Simulation summary

TiIrGe (titanium iridium germanide) (space group Pnma, #62), (001) facet, film 7.3 angstroms in thickness | r²SCAN | E_vac − EF 4.17 eV
ZrPtGe (zirconium platinum germanide) (space group Pnma, #62), (001) facet, film 7.7 angstroms in thickness | HSE | E_vac − EF 4.05 eV
CaNi4Sn2 (space group I4/mcm), (101) surface, 10.9 Å film | HSEsol | E_vac − EF 3.97 eV
Ca-Mg compound Ca3Mg4 (space group P6_3/m, #176), (10-10) facet, film 8.1 angstroms in thickness | r²SCAN+D3(BJ) | E_vac − EF 2.84 eV
Sc6Ru5Ge (space group Immm), (001) surface, 13.5 Å film | r²SCAN | E_vac − EF 4.05 eV
Pt-Ag compound Pt2Ag (space group P-3m1, #164), (11-20) facet, film 12.4 angstroms in thickness | r²SCAN | E_vac − EF 4.86 eV
Ru2PtNiAl4 (space group R-3m), (11-20) surface, 10.5 Å film | rev-vdW-DF2 | E_vac − EF 5.07 eV
Ca-Zr-Ir-Al compound CaZrIr2Al (space group I-4m2, #119), (100) facet, film 8.4 angstroms in thickness | r²SCAN | E_vac − EF 3.58 eV